Computed values

Formula & Symmetry & System & experimental value & Theory & Remark & Result \\
\hline
hexagonal LaAgPb & P6$_3$mc, no. 186 & - & - & WC & - & calculated bandgap energy 0.00 eV \\
tetragonal Ba$_4$PbP & P4/mmm, no. 123 & - & - & DFT (PBEsol) & - & elastic stiffness constant C$_{33}$ 52.47 GPa; elastic stiffness constant C$_{44}$ 5.38 GPa; highest Gamma-point phonon wavenumber of the calculated cell 177.8 cm^-1; Hill-averaged Poisson ratio 0.328; v$_L$ (polycrystal) 2.682 km s⁻¹; transverse sound velocity v$_t$ of the polycrystalline aggregate 1.357 km s⁻¹ \\
K2AlInSb2 & Cm & 1 + 1 superlattice & - & PET-OMAD-S (machine-learned potential) & - & atomic volume 33.7 Å³/atom \\
trigonal ordered Na$_{0.5}$Li$_{0.5}$ScS$_2$ & P3m1, no. 156 & (3+3) SL & - & DFT (PBEsol) & - & atomic volume 18.8 Å³/atom \\
CuInTe2 & Pmn21 & - & CuInTe2 (chalcopyrite, I-42d): density = 6.1 g/cm³ & DFT (r2SCAN) & - & length of lattice vector a 4.425 Å; cell parameter along the b axis 8.861 Å; c 6.212 Å; crystallographic density D$_x$ 5.911 g/cm^3; nearest-neighbor distance averaged over all atoms 2.633 Å; Cu–neighbour distance averaged over the 4 closest atoms 2.592 Å \\
SnAsSe$_3$ & - & 2D slab, bilayer, one layer rotated by 180°, Se over deeper-lying Se & - & BEEF-vdW & - & mean density of states in a window of roughly ±0.2 eV centred on E$_F$ 0.596 states/eV per atom; interlayer binding energy E$_b$ of the two sheets 0.206 J/m^2 \\
AlB2-type HfB2 & P6/mmm & - & band gap = 0 eV (a metal, no gap) & MS2 & - & calculated bandgap energy 0.00 eV \\
tetragonal CuCd$_5$ & P4/mmm, no. 123 & - & - & DFT (r2SCAN) & - & E$_{form}$ 0.06 eV atom⁻¹ \\
orthorhombic IrCd$_2$Sn$_2$ & Aea2, no. 41 & (1+1) SL & - & DFT (PBEsol) & - & crystallographic density D$_x$ 9.475 g/cm^3; nearest-neighbor distance averaged over all atoms 2.720 Å; length of lattice vector a 6.290 Å; cell parameter along the b axis 6.266 Å; c 11.64 Å; Sn–neighbour distance averaged over the 9 closest atoms 3.066 Å \\
tetragonal NbPd & P4/nmm, no. 129 & - & - & DFT (r2SCAN) & - & mean density of states in a window of roughly ±0.4 eV centred on E$_F$ 0.764 states/eV per atom \\
Pb2Bi2S5 & - & sheet, two layers, turned 180°, S over S & - & r²SCAN+rVV10 & - & interlayer binding energy E$_b$ of the two sheets 0.149 J/m^2 \\
tetragonal MnVRh$_2$ & P4/mmm, no. 123 & (2+2) SL & - & MACE-MPA-0 (machine-learned potential) & not the ground state & E$_{form}$ -0.27 eV atom⁻¹ \\